First-principles data

1. LaInSe$_{3}$ (space group P4mm): r2SCAN+rVV10 heat of formation -1.4 eV per atom
2. CuTaF8 (space group C2221): r2SCAN+rVV10 heat of formation -2.7 eV per atom
3. ZnAl$_{2}$B$_{2}$ON$_{4}$ (space group P2$_{1}$): r²SCAN heat of formation -1.5 eV per atom
4. SrMo2O7 (space group Pa-3): r²SCAN heat of formation -2.4 eV per atom
5. Hf$_{4}$Mo$_{4}$N$_{3}$ (space group P4/mmm): r²SCAN heat of formation -1.1 eV per atom
6. HfF$_{4}$ (hafnium tetrafluoride) (space group Fmmm), NM calculation: r²SCAN heat of formation -4.0 eV per atom; vs lab value: HfF4 (monoclinic, C2/c): formation enthalpy = -461.4 kcal/mol (298 K)
7. Bi$_{2}$Sn$_{2}$O$_{5}$ (space group P2$_{1}$): r2SCAN+rVV10 heat of formation -1.5 eV per atom
8. YMgCo2 (space group Pmma): GGA-PBEsol heat of formation -0.1 eV per atom
9. Zr2Mo3Si4 (space group Pnma): r²SCAN heat of formation -0.7 eV per atom
10. Mn$_{2}$WO$_{5}$ (space group P2$_{1}$/c): r2SCAN+U heat of formation -2.2 eV per atom
11. Ta$_{3}$MoFe$_{8}$ (space group R3m): r²SCAN heat of formation 0.0 eV per atom
12. LiBa2TcO6 (space group Fm-3m): r²SCAN heat of formation -2.4 eV per atom
13. InThMo$_{2}$N$_{5}$ (space group P$\bar{1}$): r²SCAN heat of formation -0.7 eV per atom
14. RhInSb$_{2}$ (space group P6$_{3}$/mmc): r2SCAN+rVV10 heat of formation -0.2 eV per atom
15. Zn$_{4}$MoN$_{4}$ (space group R$\bar{3}$m): r²SCAN heat of formation 0.0 eV per atom
16. MnGeS$_{3}$ (space group P$\bar{1}$): r2SCAN+rVV10 heat of formation -0.7 eV per atom
17. BiPtO$_{4}$ (space group P$\bar{1}$): r2SCAN+rVV10 heat of formation -0.9 eV per atom
18. BiSc3Te6 (space group C2/m): r2SCAN+rVV10 heat of formation -1.1 eV per atom
19. trirutile-type lithium hexafluorotitanate: r²SCAN heat of formation -3.5 eV per atom
20. Y$_{2}$FeRuC$_{2}$ (space group P4$_{2}$/mcm): GGA-PBEsol heat of formation -0.2 eV per atom
21. ScHf(CN$_{2}$)$_{2}$N (space group C2): r2SCAN+rVV10 heat of formation -1.0 eV per atom
22. CoInIrS$_{4}$ (space group C2/m): r2SCAN+rVV10 heat of formation -0.6 eV per atom
23. CaNiAl$_{2}$ (space group Cmcm): r²SCAN heat of formation -0.5 eV per atom
24. K$_{4}$Cr$_{4}$Te$_{7}$Se (space group P3m1): r2SCAN+rVV10 heat of formation -0.8 eV per atom